Calculated properties

crystal; space group; case; theory; remark; result
ordered PbZr0.5Ti0.5O3; R3m; substitutional Cd on the Pb site, site 3a, first coordination shell 9 × O, average site–O distance 2.77 Å; HSE06; this charge state isn't settled; "closest cadmium–oxygen distance, charge state +4 2.26 Å; off-center displacement of Cd (charge state +4) 0.47 Å; closest cadmium–oxygen distance, charge state +3 2.27 Å; off-center displacement of Cd (charge state +3) 0.55 Å; closest cadmium–oxygen distance, charge state +2 2.25 Å; off-center displacement of Cd (charge state +2) 0.42 Å"
tetragonal perovskite BTO; -; substitutional Cd on the Ti site; r²SCAN; the perfect host is probably unstable at 0 K; "closest cadmium–oxygen distance, charge state 0 2.15 Å; off-center displacement of Cd (charge state 0) 0.10 Å"
Aurivillius-phase SrBi2Ta2O9; Cmc21; Cd on Sr's site; HSE06; this charge state isn't settled; "closest cadmium–oxygen distance, charge state +2 2.25 Å; off-center displacement of Cd (charge state +2) 0.32 Å"
tungsten(VI) oxide; P2_1/c; substitutional Cd on the W site; DD-RSH-CAM; -; "closest cadmium–oxygen distance, charge state +4 2.03 Å; off-center displacement of Cd (charge state +4) 0.29 Å; closest cadmium–oxygen distance, charge state +3 2.11 Å; off-center displacement of Cd (charge state +3) 0.27 Å; closest cadmium–oxygen distance, charge state +2 2.12 Å; off-center displacement of Cd (charge state +2) 0.29 Å"